Calculated properties

ScHf₂Sn₂ (space group P4/mbm) | DFT (r2SCAN) | Sc atomic magnetic moment μ(Sc) 0.14 μ_B | Hf atomic magnetic moment μ(Hf) 0.11 μ_B
Cs₂Cu₂PuO₆ (space group C2/m) | r2SCAN+U | Cu atomic magnetic moment μ(Cu) -0.38 μ_B | Pu atomic magnetic moment μ(Pu) 1.48 μ_B